Computed values

[r²SCAN+D3(BJ)-ATM+SOC] HfPt2S3Se3 (Cm) (remark: doubtful: it includes the strain energy of another functional's geometry): formation energy = -0.83 eV/atom
[HSE] Lu3C (Immm): formation energy = -0.26 eV/atom
[PET-OMat-S (machine-learned potential)] TaTiSi (Fmmm): formation energy = -0.64 eV/atom
[r²SCAN] Sr2ZrAlO6 (Fm-3m): density of states within about 0.2 eV of the Fermi level = 0.458 states/eV per atom
[r²SCAN+D3(BJ)] S (C2221), -1.5% biaxial strain parallel to (001): energy relative to the unstrained cell = 1.040 meV/atom, mean in-plane stress, positive in tension = -0.366 GPa
[r²SCAN] SrLu2Se4 (Fd-3m): calculated smallest direct gap = 2.772 eV
[MS-B86bl] Ti2MoC (C2/m), on the lattice of Ti2NbC: density of states within about 0.2 eV of the Fermi level = 0.991 states/eV per atom, mean Fermi velocity = 2.789 10⁵ m/s
[GFN1-xTB (tight binding)] Si7C (P-4m2), external pressure of 5 GPa: volume = 18.0 Å³/atom
[GGA-PBEsol] Co5Al4Si (P4/mmm): net magnetic moment = 0.11 μB/atom
[MACE-MPA-0 (machine-learned potential)] TiAg2 (P6/mmm): volume = 17.5 Å³/atom
[HSE] SrAu4ZnIn (I-4m2): bulk modulus = 84 GPa
[HSE] Ga2AlP3 (I-4m2), -0.75% biaxial strain parallel to (001): calculated band gap = 2.22 eV